1. Ba4GeTeI2 (P2/m): SG4 bulk modulus B<sub>0</sub> 21 GPa
2. Au4Cu2Zn3 (C2/m): PBEsol bulk modulus B<sub>0</sub> 149 GPa
3. ScBi<sub>2</sub>AlO<sub>6</sub> (P2<sub>1</sub>/c): MACE-MPA-0 (machine-learned potential) bulk modulus B<sub>0</sub> 164 GPa
4. La2CrAl3 (P63/mmc): MACE-MPA-0 (machine-learned potential) bulk modulus B<sub>0</sub> 65 GPa
5. AgSnCrSe<sub>3</sub> (Cmcm): PET-OMat-S (machine-learned potential) bulk modulus B<sub>0</sub> 42 GPa
6. As<sub>3</sub>PTe<sub>6</sub> (Cm): rVV10 bulk modulus B<sub>0</sub> 32 GPa
7. ordered Sn<sub>1.5</sub>Si<sub>3.5</sub>C (Cm): PET-OMat-S (machine-learned potential) bulk modulus B<sub>0</sub> 52 GPa
8. InAl3P3Sb (Pm): GAM bulk modulus B<sub>0</sub> 64 GPa
9. Si<sub>3</sub>Te<sub>4</sub> (C2/m): SevenNet-l3i5 (machine-learned potential) bulk modulus B<sub>0</sub> 23 GPa
10. BaHfSe<sub>3</sub> (Cmcm): MACE-MPA-0 (machine-learned potential) bulk modulus B<sub>0</sub> 40 GPa
11. WRh<sub>3</sub>Al<sub>2</sub> (P4/mmm): PET-OMat-S (machine-learned potential) bulk modulus B<sub>0</sub> 225 GPa
12. PtZn<sub>4</sub>Ag<sub>4</sub> (Cm): PET-OMat-S (machine-learned potential) bulk modulus B<sub>0</sub> 91 GPa
13. PbCGe<sub>2</sub>Si<sub>6</sub> (Cm): PET-MAD-S 1.6 (machine-learned potential) bulk modulus B<sub>0</sub> 81 GPa
14. RhCo<sub>2</sub>NiAl<sub>4</sub> (R-3m): MACE-MPA-0 (machine-learned potential) bulk modulus B<sub>0</sub> 185 GPa
15. Au3AgSn3 (R-3): PBEsol bulk modulus B<sub>0</sub> 67 GPa
16. Hf2SnS4Se2 (Cm): PET-MAD-S 1.6+D3(BJ) (machine-learned potential) bulk modulus B<sub>0</sub> 32 GPa
17. calcium orthogermanate (Ca<sub>2</sub>GeO<sub>4</sub>) (Fddd): HSE06 bulk modulus B<sub>0</sub> 98 GPa
18. Pd<sub>3</sub>AuCu (C2/c): EAM (force field) bulk modulus B<sub>0</sub> 172 GPa
19. Sc<sub>4</sub>P<sub>3</sub>N (Pm-3m): PET-OMat-S (machine-learned potential) bulk modulus B<sub>0</sub> 111 GPa
20. YNiAlGa (Cmc2<sub>1</sub>): MACE-MPA-0 (machine-learned potential) bulk modulus B<sub>0</sub> 81 GPa
21. Sc4GaC2Sb (P-6m2): PBEsol bulk modulus B<sub>0</sub> 100 GPa
22. CaMg<sub>4</sub>La<sub>5</sub> (P4/mmm): PET-OMat-S (machine-learned potential) bulk modulus B<sub>0</sub> 27 GPa
23. Ti<sub>2</sub>MoAu (Fm-3m): PET-OMAD-S (machine-learned potential) bulk modulus B<sub>0</sub> 174 GPa
24. BaSrAl<sub>4</sub>O<sub>8</sub> (P1): GAM bulk modulus B<sub>0</sub> 84 GPa